free-standing 2H-WS₂ monolayer with Hf at the S site was studied in r²SCAN+rVV10 (remark: a lower bound, as the guest's own compounds aren't counted; not checked against measurements), where its neutral-state formation energy at W-rich chemical potentials, with hexagonal close-packed hafnium as the Hf source equals 2.11 eV and its neutral-state formation energy at S-rich chemical potentials, with hexagonal close-packed hafnium as the Hf source equals 3.39 eV.
free-standing 2H-WSe₂ monolayer with Ga at the Se site was studied in r²SCAN+rVV10 (remark: not checked against measurements), where its E_form of the neutral defect relative to elemental solid Ga and solid Se equals 3.59 eV.
Within DFT-HSE06, an isolated O adatom on a freestanding 2H-phase MoS₂ monolayer biaxially stretched by 2% (remark: not checked against measurements) is found to have an uncharged-defect formation energy (μ from O₂ gas) of -0.38 eV.
free-standing 2H-MoSe₂ monolayer with Te at the Se site was studied in DFT-HSE06 (remark: not checked against measurements), where its E_form of the neutral defect relative to elemental solid Te and solid Se equals 0.71 eV.